Simulation summary

| crystal | space group | case | theory | remark | result | measured |
|---|---|---|---|---|---|---|
| rhombohedral PdFe | R$\bar{3}$m, #166 | - | revTPSS | - | average DOS within approximately ±0.2 eV of the Fermi level 0.833 states/eV per atom; mean magnitude of the group velocity on the Fermi surface 3.986 10⁵ m/s; near-E$_{F}$ spin polarization -67.23 %; maximum local spin moment 2.892 μB | PdFe (CuAuI type, P4/mmm): ordered moment 2.85 μB (for Fe) |
| CaCuP | P63/mmc | +0.5% biaxial strain in the (0001) plane | DFT (PBEsol) | - | average DOS within approximately ±0.2 eV of the Fermi level 0.154 states/eV per atom; E$_{strain}$ 0.497 meV atom⁻¹ | - |
| rhombohedral DySnPBr | R3m, #160 | - | r2SCAN+rVV10 | doubtful | average DOS within approximately ±0.2 eV of the Fermi level 0.930 states/eV per atom; near-E$_{F}$ spin polarization -60.08 % | - |
| tetragonal Ag$_{2}$InN$_{2}$I | I$\bar{4}$m2, #119 | +1.5% (001) biaxial strain | DFT (PBE) | - | average DOS within approximately ±0.2 eV of the Fermi level 0.349 states/eV per atom | - |
| orthorhombic TiMo$_{3}$N$_{2}$ | Imm2, #44 | [010]–[100] shear strain: +1.5% | DFT (PBEsol) | - | average DOS within approximately ±0.2 eV of the Fermi level 0.384 states/eV per atom; E$_{strain}$ 1.372 meV atom⁻¹; shear stress 2.521 GPa | - |
| TaSnS$_{2}$Se$_{2}$ | - | atomically thin sheet, +1.6% in-plane biaxial strain | revPBE | - | average DOS within approximately ±0.2 eV of the Fermi level 0.378 states/eV per atom | - |
| monoclinic IrPtGeSi | Pm, #6 | -3% (001) biaxial strain | DFT (PBE) | - | average DOS within approximately ±0.2 eV of the Fermi level 0.155 states/eV per atom; E$_{strain}$ 28.89 meV atom⁻¹; mean in-plane stress σ$_{∥}$ (positive = tensile) -10.10 GPa | - |
| orthorhombic SiHfS$_{4}$ | Cmmm, #65 | - | DFT (PBEsol) | - | average DOS within approximately ±0.2 eV of the Fermi level 0.119 states/eV per atom | - |
| CuAu-type LiBi | - | - | r2SCAN meta-GGA | - | average DOS within approximately ±0.2 eV of the Fermi level 0.314 states/eV per atom; mean magnitude of the group velocity on the Fermi surface 13.72 10⁵ m/s | - |
| trigonal NbWCN | P3m1, #156 | +0.75% (0001) biaxial strain | DFT (PBEsol) | - | average DOS within approximately ±0.2 eV of the Fermi level 0.150 states/eV per atom; mean magnitude of the group velocity on the Fermi surface 3.371 10⁵ m/s; E$_{strain}$ 3.145 meV atom⁻¹; mean in-plane stress σ$_{∥}$ (positive = tensile) 6.011 GPa | - |
| orthorhombic ordered PdGe$_{0.5}$Si$_{0.5}$ | Pmc2$_{1}$, #26 | - | DFT (PBEsol) | - | average DOS within approximately ±0.2 eV of the Fermi level 0.254 states/eV per atom | - |
| Nb2CN | R-3m | +0.75% biaxial strain in the (10-10) plane | DFT (PBEsol) | - | average DOS within approximately ±0.2 eV of the Fermi level 0.316 states/eV per atom; mean magnitude of the group velocity on the Fermi surface 7.199 10⁵ m/s; E$_{strain}$ 2.077 meV atom⁻¹; mean in-plane stress σ$_{∥}$ (positive = tensile) 4.386 GPa | - |
| MnCoPd2 | Pmmm | +2.4% biaxial strain in the (100) plane | revPBE | - | average DOS within approximately ±0.2 eV of the Fermi level 0.823 states/eV per atom; mean magnitude of the group velocity on the Fermi surface 3.196 10⁵ m/s; near-E$_{F}$ spin polarization -63.29 %; maximum local spin moment 3.699 μB | - |
| TiNbSi4 | I4/mmm | - | revTPSS | - | average DOS within approximately ±0.2 eV of the Fermi level 0.625 states/eV per atom | - |
| cubic InAlO$_{3}$ | Pm$\bar{3}$m, #221 | at a pressure of 2 GPa | DFT-LDA | - | average DOS within approximately ±0.2 eV of the Fermi level 0.250 states/eV per atom | - |
| B2 NiAl | Pm-3m | - | DFT (PBE) | - | average DOS within approximately ±0.2 eV of the Fermi level 0.427 states/eV per atom; mean magnitude of the group velocity on the Fermi surface 6.887 10⁵ m/s | - |
| cubic Si$_{4}$GeC$_{3}$ | P$\bar{4}$3m, #215 | -3% (110) biaxial strain | PBE+D3(BJ) | - | average DOS within approximately ±0.2 eV of the Fermi level 0.123 states/eV per atom | - |
| rhombohedral BiRuO$_{3}$ | R3c, #161 | uniaxially strained by +1.5% along [0001] | DFT (PBE) | - | average DOS within approximately ±0.2 eV of the Fermi level 0.721 states/eV per atom; E$_{strain}$ 0.524 meV atom⁻¹; σ (uniaxial, tension positive) 1.084 GPa | - |
| monoclinic Fe$_{3}$Pt$_{5}$ | Pm, #6 | using the Fe$_{3}$Co$_{5}$ cell parameters | DFT (PBEsol) | - | average DOS within approximately ±0.2 eV of the Fermi level 1.053 states/eV per atom; near-E$_{F}$ spin polarization 10.50 %; maximum local spin moment 1.461 μB | - |
| monoclinic Ni$_{3}$Sn$_{2}$Sb$_{2}$ | Cm, #8 | -2% (001) biaxial strain | DFT-LDA | - | average DOS within approximately ±0.2 eV of the Fermi level 0.383 states/eV per atom; E$_{strain}$ 8.381 meV atom⁻¹; mean in-plane stress σ$_{∥}$ (positive = tensile) -3.896 GPa | - |
| hexagonal Li$_{2}$PbSi | P6$_{3}$/mmc, #194 | at a pressure of 0.5 GPa | DFT (PBEsol) | doubtful | average DOS within approximately ±0.2 eV of the Fermi level 0.356 states/eV per atom | - |
| Ti4C3N | Pm-3m | - | r2SCAN meta-GGA | - | average DOS within approximately ±0.2 eV of the Fermi level 0.206 states/eV per atom | - |
| tetragonal AgCuS | P4/nmm, #129 | at a pressure of 12 GPa | DFT (PBEsol) | doubtful | average DOS within approximately ±0.2 eV of the Fermi level 0.071 states/eV per atom | - |
| Nb2AgCu | P4mm | - | revTPSS | - | average DOS within approximately ±0.2 eV of the Fermi level 0.853 states/eV per atom; mean magnitude of the group velocity on the Fermi surface 3.568 10⁵ m/s | - |
| orthorhombic W$_{6}$Ag | Fmmm, #69 | (100) biaxial strain, ε$_{∥}$ = +1.6%, ε$_{⊥}$ = 0 | DFT (PBE) | - | average DOS within approximately ±0.2 eV of the Fermi level 0.556 states/eV per atom; mean in-plane stress σ$_{∥}$ (positive = tensile) 7.999 GPa | - |
| tetragonal PtCdS$_{2}$ | P4/mmm, #123 | - | r2SCAN meta-GGA | - | average DOS within approximately ±0.2 eV of the Fermi level 0.279 states/eV per atom; mean magnitude of the group velocity on the Fermi surface 9.601 10⁵ m/s | - |
| Nb3S4Se2 | - | sheet | DFT (PBEsol) | - | average DOS within approximately ±0.2 eV of the Fermi level 0.777 states/eV per atom | - |
| monoclinic Sb$_{4}$As$_{3}$I$_{3}$ | Cm, #8 | - | PBE+D3(BJ) | - | average DOS within approximately ±0.2 eV of the Fermi level 0.147 states/eV per atom | - |
| orthorhombic HfSnS$_{4}$ | Cmmm, #65 | under uniaxial strain of +1.5% in the [100] direction, other dimensions fixed | rev-vdW-DF2 | - | average DOS within approximately ±0.2 eV of the Fermi level 0.075 states/eV per atom | - |
| tetragonal MnNi$_{6}$Al | P4/mmm, #123 | - | DFT (PBE) | - | average DOS within approximately ±0.2 eV of the Fermi level 0.845 states/eV per atom; near-E$_{F}$ spin polarization -28.98 %; maximum local spin moment 3.220 μB | - |
| B2 AuZn | Pm-3m | - | DFT (PBE) | - | average DOS within approximately ±0.2 eV of the Fermi level 0.237 states/eV per atom | - |
| tetragonal Ba$_{2}$NbSnO$_{6}$ | P4/mmm, #123 | - | SCAN | doubtful: the k-mesh, or the interpolation on it, may be too coarse | average DOS within approximately ±0.2 eV of the Fermi level 0.246 states/eV per atom | - |